Computed values

L12 TiCo3 in Pm-3m, at 8 GPa
functional: DFT-PBE
density of states within about 0.2 eV of the Fermi energy: 1.229 states/eV per atom
average vF: 2.488 10⁵ m/s

WTaSe3Te in P3m1, trigonal, +1.2% (0001) biaxial strain
functional: rev-vdW-DF2
density of states within about 0.2 eV of the Fermi energy: 0.475 states/eV per atom
E_strain: 3.602 meV/atom
average in-plane stress (σxx + σyy)/2 (tensile > 0): 2.189 GPa

ZrPdTe2S2 in P2/m, monoclinic, lattice parameters set to PtPdTe2S2 values
functional: DFT-r2SCAN
density of states within about 0.2 eV of the Fermi energy: 0.219 states/eV per atom

FeAu4 in R-3m, rhombohedral
functional: DFT-r2SCAN
density of states within about 0.2 eV of the Fermi energy: 0.530 states/eV per atom
spin polarization near EF: -50.22 %
maximum site-projected spin moment: 3.271 μ_B

Pb5C4Ge in R3m, rhombohedral
functional: DFT-PBE
density of states within about 0.2 eV of the Fermi energy: 0.182 states/eV per atom

Zr3Al in P63/mmc, hexagonal
functional: DFT-r2SCAN
density of states within about 0.2 eV of the Fermi energy: 0.809 states/eV per atom

Ti3HfCN3 in R3m, rhombohedral
functional: revPBE
density of states within about 0.2 eV of the Fermi energy: 0.362 states/eV per atom

ZrTaSiGe in Pmm2, orthorhombic, at a pressure of 4 GPa
functional: DFT-PBE
density of states within about 0.2 eV of the Fermi energy: 0.432 states/eV per atom

La2FeTiO6 in P4/mmm, tetragonal
functional: DFT-PBE
density of states within about 0.2 eV of the Fermi energy: 0.289 states/eV per atom
spin polarization near EF: -65.44 %
maximum site-projected spin moment: 3.004 μ_B

V8CN in P4/mmm, at 6 GPa
functional: DFT (LDA)
density of states within about 0.2 eV of the Fermi energy: 1.179 states/eV per atom

Heusler ZrCu2Al in Fm-3m, cubic
functional: DFT (LDA)
density of states within about 0.2 eV of the Fermi energy: 0.323 states/eV per atom
average vF: 7.021 10⁵ m/s

ordered PtGe0.5Si0.5 in P21/m, monoclinic, +1% (001) biaxial strain
functional: DFT-r2SCAN
density of states within about 0.2 eV of the Fermi energy: 0.230 states/eV per atom

ordered ReS1.5Se0.5 in P3m1, trigonal
functional: r2SCAN+rVV10
density of states within about 0.2 eV of the Fermi energy: 0.939 states/eV per atom

La2ScNb in Pmm2, orthorhombic
functional: DFT (LDA)
density of states within about 0.2 eV of the Fermi energy: 1.337 states/eV per atom

CCOC in I4/mmm, tetragonal, -2.4% (001) biaxial strain
functional: DFT-PBEsol
density of states within about 0.2 eV of the Fermi energy: 0.105 states/eV per atom
E_strain: 12.38 meV/atom
average in-plane stress (σxx + σyy)/2 (tensile > 0): -5.319 GPa

PtNiGeSi in Pm, monoclinic, at a pressure of 7.5 GPa
functional: DFT (LDA)
density of states within about 0.2 eV of the Fermi energy: 0.253 states/eV per atom

HfTiSe2Te2, sheet, -2% biaxial strain in its plane
functional: DFT-PBEsol
density of states within about 0.2 eV of the Fermi energy: 0.395 states/eV per atom
E_strain: 7.051 meV/atom
mean normal membrane stress (tension positive): -1.392 N/m

IrPdNi2Si4 in Pm, monoclinic
functional: DFT-PBE
density of states within about 0.2 eV of the Fermi energy: 0.258 states/eV per atom

HfWN in Cmmm, orthorhombic
functional: DFT-r2SCAN
density of states within about 0.2 eV of the Fermi energy: 0.628 states/eV per atom

TiTa3NbC5 in Imm2, +1.5% uniaxial strain along [001], other dimensions held
functional: DFT-PBE
density of states within about 0.2 eV of the Fermi energy: 0.318 states/eV per atom
E_strain: 4.239 meV/atom
stress along the uniaxial loading direction (positive for tension): 8.238 GPa

B2 ScPt in Pm-3m, cubic
functional: revPBE
remark: doubtful
density of states within about 0.2 eV of the Fermi energy: 0.561 states/eV per atom
average vF: 7.876 10⁵ m/s

Fe3NiB4 in Imm2, orthorhombic
functional: DFT-PBE
density of states within about 0.2 eV of the Fermi energy: 0.471 states/eV per atom
spin polarization near EF: -56.22 %
maximum site-projected spin moment: 1.489 μ_B

RbLaAl2Ge2 in Pmm2, orthorhombic
functional: DFT-PBEsol
density of states within about 0.2 eV of the Fermi energy: 0.465 states/eV per atom

ordered HgTe0.5S0.5 in Fmmm, orthorhombic, at a pressure of 4 GPa
functional: DFT-PBEsol
density of states within about 0.2 eV of the Fermi energy: 0.427 states/eV per atom

Pt5RuGe2Si in Pm, monoclinic, +1% (100) biaxial strain
functional: DFT-PBE
density of states within about 0.2 eV of the Fermi energy: 0.525 states/eV per atom
E_strain: 0.976 meV/atom
average in-plane stress (σxx + σyy)/2 (tensile > 0): 1.171 GPa

MoReSe4, two-dimensional (2D) nanosheet, in-plane uniaxial ε = +1.6%, ⊥ shortest lattice translation, other dimensions kept constant
functional: DFT-PBE
density of states within about 0.2 eV of the Fermi energy: 0.492 states/eV per atom
E_strain: 1.813 meV/atom
uniaxial stress (tension positive): 1.291 N/m

FeCo3PtNi3 in P-4m2
functional: DFT-PBEsol
density of states within about 0.2 eV of the Fermi energy: 1.025 states/eV per atom
spin polarization near EF: -61.99 %
maximum site-projected spin moment: 2.666 μ_B

Ni3Fe in Fm-3m, cubic
functional: DFT (LDA)
remark: doubtful
density of states within about 0.2 eV of the Fermi energy: 1.026 states/eV per atom
spin polarization near EF: -49.15 %

TiV2 in Fd-3m, cubic
functional: DFT-PBEsol
density of states within about 0.2 eV of the Fermi energy: 2.653 states/eV per atom

GaVSi2 in R3m, rhombohedral
functional: DFT (LDA)
density of states within about 0.2 eV of the Fermi energy: 0.795 states/eV per atom
average vF: 4.666 10⁵ m/s

ZrTi2VSi4 in Pmm2, orthorhombic, lattice parameters set to TaTi2VSi4 values
functional: BLYP
remark: doubtful: the k-mesh, or the interpolation on it, may be too coarse
density of states within about 0.2 eV of the Fermi energy: 0.617 states/eV per atom

CeFeSi in P4/nmm, tetragonal
functional: r2SCAN+rVV10
remark: doubtful
density of states within about 0.2 eV of the Fermi energy: 0.982 states/eV per atom
spin polarization near EF: 48.12 %